Computed values

GeSiC3 in Imm2, at 2.5 GPa by r2SCAN => mean atomic volume 9.8 Å³/atom
Pd2CuGe (palladium copper germanide) in No. 59 by PBEsol => mean atomic volume 13.7 Å³/atom